{"formula": "Mg3NiO4", "sg": "Pm-3m", "case": "neutral O vacancy", "xc": "r²SCANh", "net moment change per monovacancy (ΔM_vac) [μB]": 0.00}
{"formula": "cubic Ba2MgMoO6", "sg": "Fm-3m", "case": "neutral O vacancy (V_{O})", "xc": "DFT-r2SCAN", "remark": "unsure", "net moment change per monovacancy (ΔM_vac) [μB]": 0.00}
{"formula": "Ti2GaN MAX phase", "case": "neutral N vacancy (V_{N})", "xc": "r²SCANh", "net moment change per monovacancy (ΔM_vac) [μB]": 0.00}
{"formula": "monoclinic KPrSiSe4", "sg": "P2_1", "case": "neutral Se vacancy (V_{Se})", "xc": "DFT-r2SCAN", "remark": "4f moments left out", "net moment change per monovacancy (ΔM_vac) [μB]": 0.00}
{"formula": "tetragonal AgHg2AlS4", "sg": "I-42m", "case": "neutral S vacancy (V_{S})", "xc": "DFT-HSE06", "net moment change per monovacancy (ΔM_vac) [μB]": 0.00}
{"formula": "cubic Fe9Co7", "sg": "Pm-3m", "case": "neutral Co vacancy (V_{Co})", "xc": "DFT-r2SCAN", "net moment change per monovacancy (ΔM_vac) [μB]": -2.49}
{"formula": "monoclinic KHS2O7 (potassium hydrogen disulfate)", "sg": "P2_1/c", "case": "neutral K vacancy (V_{K})", "xc": "DFT-r2SCAN", "net moment change per monovacancy (ΔM_vac) [μB]": 1}
{"formula": "orthorhombic Sc2PtSi", "sg": "Amm2", "case": "neutral Pt vacancy (V_{Pt})", "xc": "DFT-r2SCAN", "net moment change per monovacancy (ΔM_vac) [μB]": 0.00}